{"formula": "HfGeTe", "sg": "P4/nmm", "xc": "r2SCAN+D4", "plasmonic quality factor −ε_1/ε_2 at 633 nm": 0.00, "reflectance at 633 nm [%]": 33, "flat-surface absorptance averaged over the solar spectrum [%]": 57, "light transmittance τ_v for a 10-nm-thick layer [%]": 40}
{"formula": "Y3InC", "sg": "Pm-3m", "xc": "DFT (r2SCAN)", "plasmonic quality factor −ε_1/ε_2 at 633 nm": 0.00, "reflectance at 633 nm [%]": 45, "luminous transmittance in daylight (10 nm film) [%]": 28, "ΔR between polarizations at 633 nm [points]": 0, "average interband ε_2 from 800 to 2500 nm": 16.2, "average C_abs/V of a small sphere in water (λ = 700–1350 nm) [μm² per μm³]": 4.4}
{"formula": "SnSb2Te", "sg": "R3m", "xc": "r2SCAN+rVV10", "plasmonic quality factor −ε_1/ε_2 at 633 nm": 0.00, "reflectance at 633 nm [%]": 64, "luminous transmittance in daylight (10 nm film) [%]": 11, "ΔR between polarizations at 633 nm [points]": 9, "average interband ε_2 from 800 to 2500 nm": 37.4, "average C_abs/V of a small sphere in water (λ = 700–1350 nm) [μm² per μm³]": 2.2}
{"formula": "ScZrTe4I", "sg": "Pmm2", "xc": "r2SCAN+rVV10", "plasmonic quality factor −ε_1/ε_2 at 633 nm": 0.00, "reflectance at 633 nm [%]": 33, "ΔR between polarizations at 633 nm [points]": 9}
{"formula": "KCu2Se2", "sg": "I4/mmm", "xc": "r2SCAN+rVV10", "plasmonic quality factor −ε_1/ε_2 at 633 nm": 0.00}
{"formula": "Bi2TeI", "sg": "R-3m", "xc": "DFT (r2SCAN)", "plasmonic quality factor −ε_1/ε_2 at 633 nm": 0.00, "reflectance at 633 nm [%]": 47, "luminous transmittance in daylight (10 nm film) [%]": 19}
{"formula": "KNb2S4", "sg": "P-6m2", "xc": "r2SCAN+rVV10", "plasmonic quality factor −ε_1/ε_2 at 633 nm": 0.00, "reflectance at 633 nm [%]": 28, "luminous transmittance in daylight (10 nm film) [%]": 58, "ΔR between polarizations at 633 nm [points]": 10}
{"formula": "α-TiNI", "sg": "Pmmn", "xc": "DFT (r2SCAN)", "plasmonic quality factor −ε_1/ε_2 at 633 nm": 0.00, "reflectance at 633 nm [%]": 34, "luminous transmittance in daylight (10 nm film) [%]": 44}
{"formula": "BaB6", "sg": "Pm-3m", "xc": "DFT (r2SCAN)", "plasmonic quality factor −ε_1/ε_2 at 633 nm": 0.00, "reflectance at 633 nm [%]": 32, "luminous transmittance in daylight (10 nm film) [%]": 55, "ΔR between polarizations at 633 nm [points]": 0}
{"formula": "GeSb4Te4", "sg": "P-3m1", "xc": "r2SCAN+rVV10", "plasmonic quality factor −ε_1/ε_2 at 633 nm": 0.36, "reflectance at 633 nm [%]": 73, "luminous transmittance in daylight (10 nm film) [%]": 8, "ΔR between polarizations at 633 nm [points]": 2, "average interband ε_2 from 800 to 2500 nm": 48.0, "average C_abs/V of a small sphere in water (λ = 700–1350 nm) [μm² per μm³]": 1.6}
{"formula": "KTlGe", "sg": "P6_3/mmc", "xc": "r2SCAN+rVV10", "plasmonic quality factor −ε_1/ε_2 at 633 nm": 0.00, "reflectance at 633 nm [%]": 37, "luminous transmittance in daylight (10 nm film) [%]": 29, "ΔR between polarizations at 633 nm [points]": 32}
{"formula": "ScPtP", "sg": "Pnma", "xc": "DFT (r2SCAN)", "plasmonic quality factor −ε_1/ε_2 at 633 nm": 0.00, "reflectance at 633 nm [%]": 50, "luminous transmittance in daylight (10 nm film) [%]": 20, "ΔR between polarizations at 633 nm [points]": 1}
{"formula": "ScHCl", "sg": "R-3m", "xc": "DFT (r2SCAN)", "plasmonic quality factor −ε_1/ε_2 at 633 nm": 0.00, "reflectance at 633 nm [%]": 34, "ΔR between polarizations at 633 nm [points]": 10}
{"formula": "Y2GeTe7", "sg": "Cmmm", "xc": "r2SCAN+D4", "plasmonic quality factor −ε_1/ε_2 at 633 nm": 0.04, "reflectance at 633 nm [%]": 54, "flat-surface absorptance averaged over the solar spectrum [%]": 42, "luminous transmittance in daylight (10 nm film) [%]": 41}
{"formula": "rock-salt SnTe", "sg": "Fm-3m", "xc": "r2SCAN+rVV10", "plasmonic quality factor −ε_1/ε_2 at 633 nm": 0.76, "reflectance at 633 nm [%]": 80, "luminous transmittance in daylight (10 nm film) [%]": 12, "ΔR between polarizations at 633 nm [points]": 0}
{"formula": "CaPd2Ge2", "sg": "I4/mmm", "xc": "DFT (r2SCAN)", "plasmonic quality factor −ε_1/ε_2 at 633 nm": 0.53, "reflectance at 633 nm [%]": 57, "luminous transmittance in daylight (10 nm film) [%]": 47, "ΔR between polarizations at 633 nm [points]": 25}